AuIn5 [C2/m]
functional: r2SCAN
states at the Fermi level per eV per atom of its element (Au 5d): 0.079
states at the Fermi level per eV per atom of its element (In 5s): 0.10
states at the Fermi level per eV per atom of its element (In 5p): 0.36

AgTeCl [C2/m]
functional: r2SCAN+rVV10
wavelength (dip in reflectance): 390 nm
reflectance (dip in reflectance): 18 %

Zr4NiSi [I422]
functional: r2SCAN
field gradient Vzz (Zr): 7.93 ×10²¹ V/m²
field gradient's asymmetry (Zr): 0.88
quadrupole coupling size (Zr): 33.8 MHz
highest NQR line (Zr): 9.11 MHz
field gradient Vzz (Ni): -2.56 ×10²¹ V/m²
field gradient's asymmetry (Ni): 0.00

SrPd4Au8 [I4/mmm]
functional: r2SCAN
energy of formation: -0.28 eV per atom

Y2MnAl3 [R-3m]
functional: r2SCAN
resistivity times mean free path along worst axis: 19.9 ×10⁻¹⁶ Ω m²
spin polarisation of current: 57 %

Zr2Fe2Al [Immm]
functional: r2SCAN
volume: 16.8 Å³ per atom

SrAg2SnSe4 [I222]
functional: HSE06
calculated band gap: 0.61 eV

Na2Zn3F8 [C2/m]
functional: r2SCAN
bulk over shear modulus: 2.74
longitudinal sound speed: 4.61 km/s
transverse sound speed: 2.28 km/s
mean sound speed: 2.56 km/s
Debye temperature: 325 K
minimum lattice thermal conductivity: 0.93 W/(m K)